aqueous reaction [Cd(C₂H₇NO)(H₂O)₄]2+ + H₂O ⇄ [Cd(C₂H₇NO)(OH)(H₂O)₄]+ + H+, ligand, in any protonation state: ethanolamine / DLPNO-CCSD(T)/CBS//B3LYP-D4 plus ωB97M-V/SMD solvation with no outer waters and a literature proton hydration energy (remark: the same calculation in ωB97M-V/SMD missed its lab check; the method's mean absolute error on like measurements is 4.4 log units) / acidity constant pK_a at 25 °C: 13.2
the aqueous equilibrium [Ce(C2H4O2)(OH)(H2O)7]³⁺ ⇌ [Ce(C2H3O2)(OH)(H2O)6]²⁺ + H2O + H⁺, ligand, in any protonation state: acetate / ωB97M-V/C-PCM//B3LYP-D4 with no outer waters and a literature proton hydration energy (remark: the same calculation in ωB97M-V/SMD missed its lab check) / acidity constant pK_a at 25 °C: -14.7